NaSnC₆ (sodium tin carbide) (P-3m1)
functional: r²SCAN+rVV10
crystallographic density D_x: 3.20 g/cc
decomposition energy ΔE_d (compound minus competing phases): 21 meV per atom
cohesion energy: 6.40 eV per atom
total density of states (TDOS) at E_F: 0.13 per eV per atom

RhTa₂S₆ (rhodium tantalum sulfide) (C2/m)
functional: rev-vdW-DF2
crystallographic density D_x: 6.36 g/cc
decomposition energy ΔE_d (compound minus competing phases): 51 meV per atom
total density of states (TDOS) at E_F: 0.28 per eV per atom